First-principles data

1. InGaZnO4 (amorphous), Ga atom (with a share of the trapped electrons; neighbours O at 1.89, 1.96 and 1.96 Å; nearest metal Ga at 2.51 Å; 1.84 Å from the defect) at an O vacancy (charge 0; the missing O was bonded to 1 In and 2 Ga; nearest metals Ga at 1.6 Å, Ga at 1.8 Å, In at 2.3 Å, Zn at 2.9 Å and Zn at 3.0 Å): r2SCAN ΔSCF (remark: not checked against measurements; a learned potential made the glass) core-level Ga 2p binding-energy shift (relative to its element's mean in the defect-free film) -0.26 eV